First-principles data

PBEsol predicts that Cu_Ir (next to 3 Ga and 6 Th) in trigonal ThIrGa (P31m) (1 in 9) has a density of states within about 0.4 eV of the Fermi energy of 0.605 states/eV per atom.
PBEsol predicts that a (001) slab of cubic Ta4InTe4Se4 (F-43m) (16.8 Å film) (remark: doubtful: it includes the strain energy of another functional's geometry) has a surface energy γ of 0.3 J/m2.
PBE gives a (010) slab of orthorhombic MgZn2O3 (Imm2) (19.4 Å film) an electron affinity (EA) of 4.7 eV.
r2SCAN gives a (100) slab of orthorhombic BiSbSe3 (Pnma) (5.8 Å film) an electron affinity (EA) of 4.4 eV.
r2SCAN predicts that a (001) slab of CrB-type TaB (6.3 Å film) has a density of states within about 0.2 eV of the Fermi energy of 0.325 states/eV per atom.
PBE+D3(BJ) predicts that a two-dimensional (2D) nanosheet of monoclinic TaPtAs2Br2 (Pm) (1 layer) has a density of states within about 0.2 eV of the Fermi energy of 0.489 states/eV per atom.
BLYP gives orthorhombic Sn2SiGeO8 (Pmmm) a heat of formation of -1.6 eV atom⁻¹.
LDA predicts that the (100) surface of LiNiO2 (C2/m) (9.5 Å film) (remark: doubtful: it includes the strain energy of another functional's geometry) has a surface energy γ of 1.6 J/m2.
PBEsol predicts that a (0001) film of TaSi2 (about 9 Å thick, with Nb for the outermost Ta) has a mean nearest-neighbour distance of 2.563 Å, a z_max − z_min of the atomic positions of 6.635 Å and a distance from a substituent to the closest unsubstituted atom of the slab of 2.532 Å.
PBEsol gives a film, in (10-10) orientation, of PdTe2 (about 10 Å thick) a workfunction of 4.9 eV.
PBEsol gives a two-dimensional (2D) nanosheet of As2Sb2SeTe2S3 (remark: doubtful: the gap is so narrow that the bands may be crossed or inverted) a computed band gap of 0.1 eV.
LDA gives a two-dimensional (2D) nanosheet of monoclinic WMoSe4 (C2/m) (1 layer) an electron affinity (EA) of 4.0 eV.
PBE0@PBE predicts that a (100) slab of tetragonal GaAlN2 (P-4m2) (14.1 Å film) has a computed Eg^dir of 4.283 eV.
PBEsol predicts that the (010) surface of Zn4S3Se (Cm) (9.6 Å film) has a surface energy γ of 0.4 J/m2.
PBEsol gives Sb_Ge (next to 4 Si) in rhombohedral Si5Ge4Sn (R3m) (25% Sb) a density of states within about 0.4 eV of the Fermi energy of 0.350 states/eV per atom.
PBE gives a (110) slab of tetragonal Al2CoCu (P4/mmm) (8.0 Å film) a workfunction of 4.7 eV.